r2SCAN meta-GGA run on a-InGaZnO4 (cooled at 3 K/ps) with interstitial H, mean over O sites whose first shell is 3 In + 1 Ga (remark: a learned potential made the glass; not checked against measurements) finished: energy offset from the mean O site, q = +1 = 0.30 eV
r2SCAN meta-GGA run on oxygen vacancy in amorphous indium–gallium–zinc oxide (In:Ga:Zn atomic ratio 1:4:1), mean over O sites whose first shell is 3 Ga + 1 Zn (remark: a learned potential made the glass; not checked against measurements) finished: energy offset from the mean O site, q = +2 = -0.30 eV
r2SCAN meta-GGA run on H_i in a-In-Zn-O (In:Zn = 1:3), avg. over O positions bonded to 3 Zn (remark: a learned potential made the glass; not checked against measurements) finished: energy offset from the mean O site, q = +1 = -0.36 eV
r2SCAN meta-GGA run on an O vacancy in amorphous In-Ga-Zn oxide (In:Ga:Zn = 2:1:1), mean over O sites bonded to 4 In (remark: a learned potential made the glass; not checked against measurements) finished: energy offset from the mean O site, q = +2 = -0.02 eV
r2SCAN meta-GGA run on H_i in a-In-Ga-O (In:Ga = 3:1), mean over O sites whose first shell is 2 In + 1 Ga (remark: a learned potential made the glass; not checked against measurements) finished: energy offset from the mean O site, q = +1 = -0.16 eV
r2SCAN meta-GGA run on H interstitial in amorphous In-Ga-Zn-O (In:Ga:Zn = 2:1:3), avg. over O positions bonded to 3 In (remark: a learned potential made the glass; not checked against measurements) finished: energy offset from the mean O site, q = +1 = -0.27 eV
r2SCAN meta-GGA run on H interstitial in amorphous In-Ga-Zn-O (In:Ga:Zn = 3:1:1), O site avg., first neighbours = 1 In + 1 Ga + 2 Zn (remark: a learned potential made the glass; not checked against measurements) finished: energy offset from the mean O site, q = +1 = 0.11 eV
r2SCAN meta-GGA run on H interstitial in amorphous In-Ga-Zn-O (In:Ga:Zn = 2:2:1), mean over O sites whose first shell is 1 Ga + 2 Zn (remark: a learned potential made the glass; not checked against measurements) finished: energy offset from the mean O site, q = +1 = -0.24 eV
r2SCAN meta-GGA run on interstitial H in amorphous In-Ga-Zn oxide (In:Ga:Zn = 1:3:2), mean over O sites bonded to 2 In + 2 Ga (remark: a learned potential made the glass; not checked against measurements) finished: energy offset from the mean O site, q = +1 = 0.48 eV
r2SCAN meta-GGA run on oxygen vacancy in amorphous indium–gallium–zinc oxide (In:Ga:Zn atomic ratio 1:2:1), mean over O sites whose first shell is 2 Ga + 2 Zn (remark: a learned potential made the glass; not checked against measurements) finished: energy offset from the mean O site, q = +2 = -0.05 eV
r2SCAN meta-GGA run on H interstitial in amorphous In-Ga-Zn-O (In:Ga:Zn = 1:1:2), mean over O sites whose first shell is 1 In + 3 Zn (remark: a learned potential made the glass; not checked against measurements) finished: energy offset from the mean O site, q = +1 = -0.10 eV
r2SCAN meta-GGA run on H interstitial in amorphous In-Ga-Zn-O (In:Ga:Zn = 4:2:3), avg. over O positions bonded to 3 In (remark: a learned potential made the glass; not checked against measurements) finished: energy offset from the mean O site, q = +1 = -0.18 eV
r2SCAN meta-GGA run on H interstitial in amorphous In-Ga-Zn-O (In:Ga:Zn = 5:1:6), avg. over O positions bonded to 4 In (remark: a learned potential made the glass; not checked against measurements) finished: energy offset from the mean O site, q = +1 = 0.09 eV
r2SCAN meta-GGA run on H interstitial in amorphous In-Ga-Zn-O (In:Ga:Zn = 2:1:2), mean over O sites whose first shell is 2 In + 2 Zn (remark: a learned potential made the glass; not checked against measurements) finished: energy offset from the mean O site, q = +1 = -0.01 eV
r2SCAN meta-GGA run on interstitial H in amorphous Ga-Zn oxide (Ga:Zn = 5:1), mean over O sites bonded to 2 Ga + 2 Zn (remark: a learned potential made the glass; not checked against measurements) finished: energy offset from the mean O site, q = +1 = 0.02 eV
r2SCAN meta-GGA run on an O vacancy in amorphous In-Zn oxide (In:Zn = 2:1), mean over O sites bonded to 3 In + 1 Zn (remark: a learned potential made the glass; not checked against measurements) finished: energy offset from the mean O site, q = +2 = 0.02 eV
r2SCAN meta-GGA run on H interstitial in amorphous In-Ga-Zn-O (In:Ga:Zn = 5:1:3), mean over O sites whose first shell is 3 In + 1 Zn (remark: a learned potential made the glass; not checked against measurements) finished: energy offset from the mean O site, q = +1 = 0.06 eV
r2SCAN meta-GGA run on H_i in a-In-Zn-O (In:Zn = 5:1), avg. over O positions bonded to 4 In (remark: a learned potential made the glass; not checked against measurements) finished: energy offset from the mean O site, q = +1 = 0.16 eV
r2SCAN meta-GGA run on O-site vacancy in 1:5 In:Zn amorphous oxide (cation atomic ratio), mean over O sites whose first shell is 2 In + 1 Zn (remark: a learned potential made the glass; not checked against measurements) finished: energy offset from the mean O site, q = +2 = -0.42 eV
r2SCAN meta-GGA run on oxygen vacancy in amorphous indium–gallium–zinc oxide (In:Ga:Zn atomic ratio 4:1:1), mean over O sites whose first shell is 2 In + 1 Ga (remark: a learned potential made the glass; not checked against measurements) finished: energy offset from the mean O site, q = +2 = 0.04 eV
r2SCAN meta-GGA run on an O vacancy in amorphous In-Ga oxide (In:Ga = 1:5), mean over O sites bonded to 1 In + 3 Ga (remark: a learned potential made the glass; not checked against measurements) finished: energy offset from the mean O site, q = +2 = -0.36 eV
r2SCAN meta-GGA run on an O vacancy in amorphous In2O3, mean over O sites bonded to 3 In (remark: a learned potential made the glass; not checked against measurements) finished: energy offset from the mean O site, q = +2 = -0.12 eV
r2SCAN meta-GGA run on O-site vacancy in 1:2 Ga:Zn amorphous oxide (cation atomic ratio), mean over O sites whose first shell is 1 Ga + 3 Zn (remark: a learned potential made the glass; not checked against measurements) finished: energy offset from the mean O site, q = +2 = 0.03 eV
r2SCAN meta-GGA run on H_i in a-In-Ga-O (In:Ga = 2:1), mean over O sites whose first shell is 2 In + 2 Ga (remark: a learned potential made the glass; not checked against measurements) finished: energy offset from the mean O site, q = +1 = 0.17 eV